DFT results

BaSeS<sub>2</sub> (P-42<sub>1</sub>m) by HSE06 → electronic part of the relative permittivity (ε<sub>el</sub>) 5.94, refractive index n 2.44, Δn 0.076, sub-bandgap reflectance 0.175, α<sub>el</sub> 15.1 Å³ per formula unit
Cs<sub>6</sub>InAs<sub>3</sub> (P2<sub>1</sub>/m) by r2SCAN and r2SCAN+rVV10 → electronic part of the relative permittivity (ε<sub>el</sub>) 6.55, ε<sub>ionic</sub> 6.26, refractive index n 2.56, Δn 0.307, sub-bandgap reflectance 0.192, α<sub>el</sub> 60.5 Å³ per formula unit